Task: estimate the transition-state theory on RPBE with r2SCAN+rVV10's prefactor result for an individual Ni adatom on Ru(0001) at +1.5% (tensile) in-plane biaxial strain (remark: not checked against measurements).
Answer: rate per path of hopping in the easiest direction (25 °C) 6e+07 s⁻¹, rate per path of hopping in the easiest direction (100 °C) 5.5e+08 s⁻¹, rate per path of hopping in the easiest direction (250 °C) 7e+09 s⁻¹ and rate per path of hopping in the easiest direction (400 °C) 2.9e+10 s⁻¹

Task: estimate the transition-state theory on RPBE with rev-vdW-DF2's prefactor result for a single Pb adatom on bare TiN(111), ending in Ti (remark: the same calculation in r2SCAN+rVV10 missed its lab check on barriers; the program warned about an electronic state; the slab's magnetism may be an artefact; only a scale, as the barrier is under 3 kT).
Answer: rate per path of hopping in the easiest direction (25 °C) 8.3e+10 s⁻¹, rate per path of hopping in the easiest direction (100 °C) 1.4e+11 s⁻¹, rate per path of hopping in the easiest direction (250 °C) 2.4e+11 s⁻¹ and rate per path of hopping in the easiest direction (400 °C) 3.3e+11 s⁻¹

Task: estimate the transition-state theory on PBEsol with r2SCAN+rVV10's prefactor result for an individual Ni adatom on Au(111) at +1.5% (tensile) in-plane biaxial strain (remark: not checked against measurements).
Answer: rate per path of hopping in the easiest direction (25 °C) 7.3e+09 s⁻¹, rate per path of hopping in the easiest direction (100 °C) 2.6e+10 s⁻¹ and rate per path of hopping in the easiest direction (250 °C) 1.1e+11 s⁻¹